{"compound": "pristine β-Si₃N₄(0001)", "system": "band of the rock of CH2 bonded to C and N (mixed with the rock of CH3 bonded to C; 3 modes per cell) at the reacting site after the step Hf(NEtMe)4 → Hf(NEtMe)3* + NEtMe*, in-plane cell area of 1.5 nm²", "method": "r²SCAN+rVV10", "remark": "such values missed their lab check in r2SCAN+rVV10; the product may have lower forms", "harmonic wavenumber (intensity-weighted mean) [cm-1]": 788, "harmonic wavenumber with D in place of H [cm-1]": 588}